formula; space group; case; functional; remark; result
Sr₂RuCo₃Ge₄; C222, No. 21; Ir on the Co site (Ir(Co)) (site 2 of 3), 1/9 substitution; DFT (PBEsol); doubtful: it relaxed to a cell whose proportions differ from the given one's by over 8%; N(E) within ~0.4 eV of E_F 0.575 states/eV per atom
W₃Se₂S₃Te; Cm, No. 8; -; HSE06+D3(BJ); -; calculated VBM–CBM gap 1.42 eV
NaLiH₂Se₂; Pnn2, No. 34; -; DFT (PBEsol); -; static k value 7.4
Pd₆AgBi; P4/mmm, No. 123; -; DFT (PBEsol); -; "N(E) within ~0.4 eV of E_F 0.768 states/eV per atom; Voigt–Reuss–Hill shear modulus 37.20 GPa; E_Hill 103.9 GPa; C11 254.9 GPa; C12 102.5 GPa; C13 148.6 GPa"
Au₂Cu₁₃; P1̄, No. 2; Ag on the Au site (Ag(Au)), 1/4 substitution; hybrid DFT (HSE06); -; N(E) within ~0.4 eV of E_F 0.234 states/eV per atom
SnS₂; I4₁/amd, No. 141; Ta on the Sn site (Ta(Sn)), 1/8 substitution; DFT (r2SCAN); doubtful; substitutional energy -1.44 eV
WReS₂Se₂; Cm, No. 8; -; r2SCAN+D3(BJ); -; "lattice constant a 12.87 Å; lattice constant b 3.214 Å; unit cell dimension c 5.604 Å; crystallographic density D_x 8.543 g/cm³; average distance from each atom to its closest neighbor 2.424 Å; β (conventional cell) 96.93 deg"
MnRh₄NiGa₂; P4/mmm, No. 123; Fe on the Ni site (Fe(Ni)), 1/4 substitution; DFT (r2SCAN); -; "N(E) within ~0.4 eV of E_F 0.390 states/eV per atom; spin polarisation in the vicinity of the Fermi level -23.82 %; total spin moment m_s of the cell 29.73 Bohr magnetons; highest spin magnetic moment among all atomic sites 3.946 Bohr magnetons"
RuTlOCl₄; -; 2D form; DFT (r2SCAN); -; electron work function 6.85 eV
YInBi₂; -; (110) thin film, thickness ≈ 9 Å; DFT (r2SCAN); -; electron work function 3.79 eV
In4SnTe5; I4/mmm; (100) surface, 8.8 Å film; optB88-vdW; doubtful: it includes the strain energy of another functional's geometry; surface formation energy 0.34 J/m2
Li₂AcBS₄(100) surface; I4̄2m, No. 121; 6.3 Å slab; hybrid DFT (HSE06); -; surface formation energy 0.68 J/m2
CoPt5Cu4; P4/mmm; (101) surface, 10.8 Å film; DFT (PBEsol); doubtful: the cells may differ in a second way, such as a distortion that only some of them made, so their differences needn't come from the stated change; total magnetic moment per atom 0.26 μB per atom
BaGa₂B₂O₇; Cmcm, No. 63; neutral Ga vacancy (V(Ga)), 24 atoms/cell; PBEsol+SOC; -; "total spin moment m_s of the cell 2.998 Bohr magnetons; highest spin magnetic moment among all atomic sites 0.587 Bohr magnetons; largest single-atom μ_orb (magnitude) 0.003 Bohr magnetons"
KAsF₆(010) surface; C2/m, No. 12; 3.8 Å slab; hybrid DFT (HSE06); -; calculated VBM–CBM gap 8.60 eV
RhNbSe₂Te₂; Pm, No. 6; -; DFT (r2SCAN); -; N(E) within ~0.4 eV of E_F 0.218 states/eV per atom